Compound  System  Functional  Remark  Result
amorphous HfO$_2$ surface with an OH density of 6.7 nm⁻²  inhibitor layer of butylphosphonic acid (bound by BuPO3H2 + OH* → PC4H10O3* + H2O), 1.19 nm² periodic slab model  optB88-vdW//r²SCAN+rVV10  r2SCAN+rVV10 missed its lab check on layers' densities and losses; one patch of a glass that a learned potential made; sensitive to the site; some protons have moved  reaction energy per added molecule (from 0 to 0.8 per nm²) -2.03 eV; reaction energy per added molecule (from 0.8 to 1.7 per nm²) -2.02 eV; reaction energy per added molecule (from 1.7 to 2.5 per nm²) -1.92 eV; reaction energy per added molecule (from 2.5 to 3.3 per nm²) -1.36 eV; reaction energy per added molecule (from 3.3 to 4.2 per nm²) -1.08 eV
clean W(110)  inhibitor layer of ethanol (bound by EtOH → C2H5O* + ½ H2), 1.48 nm² periodic slab model  r²SCAN+rVV10  this method missed its lab check on layers' densities and losses  reaction energy per added molecule (from 0 to 0.7 per nm²) -1.84 eV; reaction energy per added molecule (from 0.7 to 1.3 per nm²) -1.70 eV; reaction energy per added molecule (from 1.3 to 2.7 per nm²) -1.72 eV; reaction energy per added molecule (from 2.7 to 3.4 per nm²) -1.74 eV; reaction energy per added molecule (from 3.4 to 4.7 per nm²) -1.51 eV; reaction energy per added molecule (from 4.7 to 5.4 per nm²) -1.05 eV
clean Ru(0001)  ordered monolayer of the thiol C6H6S (R-SH → RS* + ½ H2, R = phenyl)  r²SCAN+rVV10 on rev-vdW-DF2 geometries  not checked against measurements; a small difference, which magnifies errors  reaction energy per added molecule (on going from 3.17 to 3.97 per nm², negative if favourable) -1.3 eV; reaction energy per added molecule (on going from 3.97 to 4.54 per nm², negative if favourable) -2.6 eV
bare (0001)-oriented α-Al$_2$O$_3$ substrate  ordered monolayer of C6H6O (R-OH → RO* + H*, R = phenyl, H* on a surface anion)  optB88-vdW on rev-vdW-DF2 geometries  not checked against measurements; a small difference, which magnifies errors  reaction energy per added molecule (on going from 2.56 to 3.41 per nm², negative if favourable) -2.3 eV; reaction energy per added molecule (on going from 3.41 to 5.11 per nm², negative if favourable) -1.7 eV